- AlHF₂* → AlHF* + F* on W(110): harmonic transition-state theory on optB88-vdW//rev-vdW-DF2 (remark: the same calculation in rev-vdW-DF2 missed its lab check on barriers) log10 of the forward rate coefficient in s⁻¹ at 200 °C 6.9, log10 of the forward rate coefficient in s⁻¹ at 300 °C 8.0, log10 of the forward rate coefficient in s⁻¹ at 400 °C 8.7, 300 °C reverse rate constant per site at unit coverages, log10(k/s⁻¹) 10.8, log10 of the reaction probability per incident gas molecule at 300 °C 0.0
- Rh(CH₂CHCH₂)(CH₂CHCH)* → Rh(CH₂CHCH₂)* + CH₂CHCH* on Rh(111): harmonic transition-state theory on optB88-vdW//rev-vdW-DF2 (remark: the same calculation in rev-vdW-DF2 missed its lab check on barriers; the saddle has no imaginary mode on a rigid slab) log10 of the forward rate coefficient in s⁻¹ at 200 °C 8.8, log10 of the forward rate coefficient in s⁻¹ at 300 °C 9.6, log10 of the forward rate coefficient in s⁻¹ at 400 °C 10.2, 300 °C reverse rate constant per site at unit coverages, log10(k/s⁻¹) 12.3
- the reaction CHOH* → COH* + H* on Si-terminated NbSi2(10-12): harmonic transition-state theory on RPBE//rev-vdW-DF2 (remark: the surface itself rearranges) log10 of the forward rate coefficient in s⁻¹ at 200 °C 8.3, log10 of the forward rate coefficient in s⁻¹ at 300 °C 9.3, log10 of the forward rate coefficient in s⁻¹ at 400 °C 10.0
- bond scission in MoO₂Br₂* yielding MoO₂Br* + Br* on hexagonal MoSi₂(101̄1) terminated by Si atoms: harmonic transition-state theory on optB88-vdW//rev-vdW-DF2 (remark: the same calculation in rev-vdW-DF2 missed its lab check on barriers) log10 of the forward rate coefficient in s⁻¹ at 200 °C 11.9, log10 of the forward rate coefficient in s⁻¹ at 300 °C 12.0, log10 of the forward rate coefficient in s⁻¹ at 400 °C 12.1, log10 of the reaction probability per incident gas molecule at 300 °C 0.0